Computed values

r2SCAN+rVV10 predicts that cluster of 6 Fe atoms on Ti(0001) (lowest form found, unreacted with the surface) (remark: this method missed its lab check; a larger cell may hold a lower, longer shape; rests on an intact structure that is metastable against reacting with the surface; the slab's magnetism may be an artefact; its magnetic state differs between methods) has a fragmentation energy into adsorbed clusters of 3 and 3 atoms of 0.39 eV.